PET-OMat-S (machine-learned potential) gives Ni3In in P63/mmc (+3% biaxial strain in the (11-20) plane) a lowest Γ-point phonon frequency excluding acoustic modes (imaginary reported as negative) of 77.18 cm⁻¹.
DFT-PBEsol gives InGa5BP7 in #160 (on the lattice of InGa5BAs7) a lowest Γ-point phonon frequency excluding acoustic modes (imaginary reported as negative) of 41.50 cm⁻¹.
DFT-PBEsol gives Zr2VGa3 in #166 a lowest Γ-point phonon frequency excluding acoustic modes (imaginary reported as negative) of 97.74 cm⁻¹.
DFT-PBEsol gives CsGaCdBr6 in #149 (on the lattice of CsScCdBr6) a lowest Γ-point phonon frequency excluding acoustic modes (imaginary reported as negative) of 32.58 cm⁻¹.
PET-OMAD-S (machine-learned potential) gives Cd3MgS3Te in #160 a lowest Γ-point phonon frequency excluding acoustic modes (imaginary reported as negative) of 46.27 cm⁻¹.
DFT-PBEsol predicts that PbSnTe2 in R3m (+2.4% uniaxial strain along [1-100], other dimensions held) has a lowest Γ-point phonon frequency excluding acoustic modes (imaginary reported as negative) of 48.25 cm⁻¹.
DFT-r2SCAN gives K2TeBr4I2 in I4/m (-1.5% biaxial strain in the (001) plane) a lowest Γ-point phonon frequency excluding acoustic modes (imaginary reported as negative) of 18.68 cm⁻¹, a one-third of the trace of the high-frequency dielectric tensor of 4.200, a direction-averaged n(0) of 2.049 and a birefringence Δn (ne − no) of 0.176.
DFT-HSE06 predicts that Sn2PbSi in P-6m2 (-3% uniaxial strain along [0001], other dimensions held) has a lowest Γ-point phonon frequency excluding acoustic modes (imaginary reported as negative) of 18.85 cm⁻¹.
DFT-PBEsol predicts that Ca2RuNiGe2 in #115 has a lowest Γ-point phonon frequency excluding acoustic modes (imaginary reported as negative) of 126.7 cm⁻¹, a ρph(300 K) in the ab plane of 36.16 μΩ·cm, a c-axis ρe-ph at 300 K of 32.77 μΩ·cm, a total EPC strength λ of 0.342 and an electron mean free path λ (300 K) of 5.385 nm.
PET-OMat-S (machine-learned potential) predicts that TiSiC2 in #115 has a lowest Γ-point phonon frequency excluding acoustic modes (imaginary reported as negative) of 241.2 cm⁻¹, a direction-averaged lattice contribution to the thermal conductivity at 300 K of 68.10 W/m-K, a lattice contribution to the thermal conductivity normal to the c axis at 300 K of 81.64 W/m-K, a κph ∥ c at 300 K of 41.01 W/m-K and a direction-averaged lattice contribution to the thermal conductivity at 300 K with every element isotopically pure of 73.33 W/m-K.
DFT-PBEsol predicts that Hf2VCN2 in #44 (remark: not the ground state; doubtful) has a lowest Γ-point phonon frequency excluding acoustic modes (imaginary reported as negative) of 142.1 cm⁻¹.
DFT-PBEsol predicts that Sc2FePd in #123 has a lowest Γ-point phonon frequency excluding acoustic modes (imaginary reported as negative) of 143.2 cm⁻¹.
DFT-PBEsol gives Si4C3Ge in I-42m a lowest Γ-point phonon frequency excluding acoustic modes (imaginary reported as negative) of 207.9 cm⁻¹.
DFT-r2SCAN predicts that Hf3Mn2Pd in #123 has a lowest Γ-point phonon frequency excluding acoustic modes (imaginary reported as negative) of 64.42 cm⁻¹.
DFT (LDA) gives GaAl3N2P2 in #156 a lowest Γ-point phonon frequency excluding acoustic modes (imaginary reported as negative) of 78.80 cm⁻¹.
DFT-PBEsol gives Ga3NAs2 in I-4m2 (+0.5% biaxial strain in the (001) plane) a lowest Γ-point phonon frequency excluding acoustic modes (imaginary reported as negative) of 64.74 cm⁻¹.
HISS gives La2Pt2Al in #71 a lowest Γ-point phonon frequency excluding acoustic modes (imaginary reported as negative) of 81.29 cm⁻¹.
PET-OMat-S (machine-learned potential) gives SrCuAg in #187 a lowest Γ-point phonon frequency excluding acoustic modes (imaginary reported as negative) of 85.69 cm⁻¹.
DFT-PBEsol predicts that LaAgMo2O8 in #82 has a lowest Γ-point phonon frequency excluding acoustic modes (imaginary reported as negative) of 72.07 cm⁻¹, a one-third of the trace of the high-frequency dielectric tensor of 5.049, a direction-averaged n(0) of 2.247 and a birefringence Δn (ne − no) of -0.039.
DFT (LDA) gives KAgF6 in R-3m (at 3 GPa) a lowest Γ-point phonon frequency excluding acoustic modes (imaginary reported as negative) of -76.63 cm⁻¹, a one-third of the trace of the high-frequency dielectric tensor of 3.693 and a direction-averaged n(0) of 1.922.
DFT-r2SCAN gives Na2BiInTe4 in #10 a lowest Γ-point phonon frequency excluding acoustic modes (imaginary reported as negative) of 37.56 cm⁻¹.
PBEsol0+SOC predicts that PbHg2ZnS4 in #121 has a lowest Γ-point phonon frequency excluding acoustic modes (imaginary reported as negative) of 26.29 cm⁻¹.
PET-OMat-S (machine-learned potential) predicts that InBiO2 in #194 (-3.6% biaxial strain in the (11-20) plane) has a lowest Γ-point phonon frequency excluding acoustic modes (imaginary reported as negative) of 14.76 cm⁻¹.
DFT-HSE06 gives BeCu2BrCl3 in #8 (-0.8% biaxial strain in the (010) plane) a lowest Γ-point phonon frequency excluding acoustic modes (imaginary reported as negative) of 51.98 cm⁻¹.
DFT-PBEsol gives Li4HF3 in Pm-3m a lowest Γ-point phonon frequency excluding acoustic modes (imaginary reported as negative) of 235.7 cm⁻¹, a one-third of the trace of the high-frequency dielectric tensor of 2.364, a direction-averaged n(0) of 1.537 and a birefringence Δn (ne − no) of 0.000.
rVV10 predicts that ZnSn3O4 in #25 has a lowest Γ-point phonon frequency excluding acoustic modes (imaginary reported as negative) of 63.82 cm⁻¹.
PET-OMAD-S (machine-learned potential) gives TaHfRu6 in P4/mmm a lowest Γ-point phonon frequency excluding acoustic modes (imaginary reported as negative) of 90.96 cm⁻¹.
DFT-HSE06 gives HfAu in P4/nmm (on the lattice of TaAu) a lowest Γ-point phonon frequency excluding acoustic modes (imaginary reported as negative) of 69.70 cm⁻¹.
DFT-r2SCAN gives In3As2Sb in #36 a lowest Γ-point phonon frequency excluding acoustic modes (imaginary reported as negative) of 32.13 cm⁻¹, a direction-averaged lattice contribution to the thermal conductivity at 300 K of 10.68 W/m-K and a direction-averaged lattice contribution to the thermal conductivity at 300 K with every element isotopically pure of 10.70 W/m-K.
DFT-r2SCAN gives Pt4Pd3In in I4/mmm a lowest Γ-point phonon frequency excluding acoustic modes (imaginary reported as negative) of 69.51 cm⁻¹.
HSE06+D3(BJ) predicts that 3R-NbSe2 in #160 has a lowest Γ-point phonon frequency excluding acoustic modes (imaginary reported as negative) of 146.2 cm⁻¹.
DFT-PBEsol predicts that BaSr2ZnSi2O8 in #164 (-2.25% biaxial strain in the (11-20) plane) has a lowest Γ-point phonon frequency excluding acoustic modes (imaginary reported as negative) of -54.11 cm⁻¹, a one-third of the trace of the high-frequency dielectric tensor of 3.575 and a direction-averaged n(0) of 1.891.